Computed values

PET-MAD-S 1.6 (machine-learned potential) run on HfZrTiN3 (P3m1), neutral N vacancy defect (VN) (next to 3 Hf and 3 Ti), 24 atoms per supercell, pure elements as reference finished: E_form = 3.18 eV
PBE+D3(BJ) run on GeSi2N4 (Cc), neutral N vacancy defect (VN) (site 2 of 4), supercell of 28 atoms finished: net spin magnetisation per cell = 1 μ_B, highest spin moment of any atom = 0.252 μ_B
DFT-PBEsol run on rhombohedral AlLaO3, neutral O vacancy defect (VO), supercell of 40 atoms finished: mean outward relaxation of the nearest neighbours around the defect = 0.001 Å, largest atomic shift in the host crystal = 0.094 Å
SevenNet-0 (machine-learned potential) run on InGaO3 (R3c) finished: bulk modulus B = 153 GPa
DFT-PBEsol run on CdBiS2Cl (Pnma), (001) surface, 6.3 Å film finished: surface energy = 0.50 J m⁻²
DFT-PBEsol run on Li3MnO2F2 (Cmmm), Cd on the Mn site (CdMn), 1 of 4 replaced (remark: doubtful: the moment doesn't fit the electron count, so bands are partly filled on this k-mesh) finished: net spin magnetisation per cell = 4.875 μ_B, highest spin moment of any atom = 3.554 μ_B
DFT-PBEsol run on HfTiO4 (P2/c), (001) surface, 7.6 Å film finished: surface energy = 1.18 J m⁻²
DFT-PBEsol run on InGa3Al2N6 (P-4m2), Pb substituting for In, 1 in 4 finished: energy of substitution = 2.39 eV